Simulation summary

ordered WTe0.25S1.75, nanosheet by RPBE (remark: doubtful) → electron affinity χ 5.42 eV
(11-20) alpha-GeTe surface, 8.5 Å thick film by RPBE → VBM depth below vacuum 4.76 eV